First-principles data

lead atom replacing sulfur in a free-standing 2H-MoS2 monolayer by rev-vdW-DF2 (remark: a lower bound, as the guest's own compounds aren't counted; not checked against measurements) -> formation energy of the neutral defect under Mo-rich conditions, with μ_Pb referenced to fcc Pb 1.38 eV, formation energy of the neutral defect under S-rich conditions, with μ_Pb referenced to fcc Pb 2.72 eV
yttrium atom replacing tellurium in a free-standing 2H-MoTe2 monolayer by rev-vdW-DF2 (remark: a lower bound, as the guest's own compounds aren't counted; not checked against measurements) -> neutral-state formation energy at Mo-rich chemical potentials, with hexagonal close-packed yttrium as the Y source 0.78 eV, neutral-state formation energy at Te-rich chemical potentials, with hexagonal close-packed yttrium as the Y source 1.04 eV
interstitial Se inside the layer in free-standing monolayer WSe2 (2H) under 2% biaxial tension by rev-vdW-DF2 (remark: the same atoms are lower as another defect; not checked against measurements) -> neutral-state formation energy with the Se chemical potential set to elemental solid Se 4.76 eV, ΔEf, neutral charge state, W-rich conditions 5.48 eV, ΔEf, neutral charge state, Se-rich conditions 4.76 eV
N2 on Se's site in free-standing monolayer 2H-MoSe2 by rev-vdW-DF2 (remark: the same atoms are lower as another defect; not checked against measurements) -> formation energy for charge state q = 0, with μ_Se from solid Se and the other species referenced to N2 gas 2.90 eV
S on W's site in free-standing monolayer 2H-WS2 by rev-vdW-DF2 (remark: not checked against measurements) -> formation energy when neutral (from α-S and bcc W) 5.91 eV, ΔEf, neutral charge state, W-rich conditions 7.16 eV, ΔEf, neutral charge state, S-rich conditions 3.42 eV
Sn on B's site beside Cl on N's site in free-standing monolayer h-BN by r2SCAN+rVV10 (remark: depends on the cell's size; a lower bound, as the guest's own compounds aren't counted; not checked against measurements) -> formation energy when neutral (B-rich, with Sn from α-Sn and Cl from Cl2 gas) 4.02 eV, formation energy when neutral (N-rich, with Sn from α-Sn and Cl from Cl2 gas) 4.02 eV